Calculated properties

Task: estimate the r²SCAN result for a (110) slab of Hf3Zn2 [No. 123] (thickness t = 9.1 Å).
Answer: surface energy 1.90 J/m²

Task: estimate the GGA-PBEsol result for Ga substituting for Cu in stannite Cu2ZnGeSe4 [I-42m] (1 in 8).
Answer: calculated gap between filled and empty levels 0.000 eV

Task: estimate the r²SCAN result for In substituting for Nb in ferroelectric LiNbO3 [R3c] (1 in 8).
Answer: calculated widest gap near the Fermi level 3.113 eV and calculated gap between filled and empty levels 0.479 eV
Experimentally, undoped LiNbO3 (R3c) has a band gap of 4.19 eV (ultraviolet reflectivity).

Task: estimate the r²SCAN result for BaMn2Bi2 [I4/mmm] (remark: not the ground state).
Answer: net moment 1.74 μB per atom